Calculated properties

formula; symmetry; case; method; remark; result
AgCu₂PS₄; Pmn2₁; point defect Zr_Ag, 1 in 4; r²SCAN; -; "total magnetization of the cell 1 μ_B; max. atomic spin moment ms 0.223 μ_B"
TiCuAl6; Cmmm; neutral Cu-on-Ti antisite, 32-atom cell; r²SCAN; -; "average outward displacement of the defect's nearest neighbors -0.014 Å; maximum host-atom displacement 0.036 Å"
V2OH2F2; C2/c; -; GGA-PBEsol; -; CBM effective mass 2.08 m₀
NbW₈; -; film with its surfaces parallel to the (100) planes, about 10 Å thick, with Mo for the outermost W; GGA-PBEsol; -; workfunction 4.06 eV
Ge6SSe3Te2; P1; neutral S interstitial, 36-atom cell, from the pure elements; HSE; doubtful: it includes the strain energy of another functional's geometry; defect formation energy 1.73 eV
Mg3Zn4O7; Imm2; In substituting for Mg (site 2 of 2), 1 in 6; r²SCAN; -; "calculated widest DOS gap near the Fermi level EF 1.528 eV; calculated HOMO-LUMO energy gap ΔEHL 0.000 eV"
SrMg₈Ir₄; I4/mmm; neutral point defect V_Ir, 52-atom cell, from the pure elements; GGA-PBEsol; doubtful: the cell's symmetry or starting geometry may have kept it from a lower structure; defect formation energy 1.60 eV
Hf₃Zr₃GaBi₂(101̄0) surface; P6̄2m; 19.7 Å film; r²SCAN+rVV10+SOC; -; electronic density of states near the Fermi level (within about 0.2 eV) 0.712 states/eV per atom
EuHBr; P4/nmm; (100) surface, 10.1 Å film; GGA-PBEsol; -; E_vac − E_VBM 2.42 eV
gamma-CuMoO₄; -; point defect Cr_Cu (site 2 of 3), 1 in 6; r²SCAN; -; substitution energy -3.89 eV
YAuSi(112̄0) surface; P6₃mc; 6.4 Å film; r²SCAN; -; workfunction 4.26 eV
W3Mo3Al2; R32; neutral Mo vacancy, 32-atom cell; OFR2; -; electronic density of states near the Fermi level (within about 0.4 eV) 0.502 states/eV per atom